formula & symmetry & theory & remark & result & observed \\
\hline
ZrCl3 & P63/mcm & RPBE & - & heat of formation -1.77 eV/atom & ZrCl3 (phase not stated): formation enthalpy -719.6 kJ/mol \\
monoclinic Ba8NiAu2 & No. 12 & r²SCAN & - & V_zz(Au) -7.74 ×10²¹ V/m²; quadrupole asymmetry parameter for gold 0.31 & - \\
tetragonal Si3Ge (112) [diamond structure (110)]/cubic CuCl (110) & - & HSE & this method missed its lab check & band offset VBM(film) − VBM(substrate) 0.49 eV & - \\
NaMnSb & P4/nmm & r²SCAN & - & Néel point 261 K; mean-field estimate of the ordering temperature 814 K; bandwidth of the spin-wave dispersion 94 meV; largest spin-wave velocity 26 km s⁻¹ & Néel temperature 380 K (PbFCl type) \\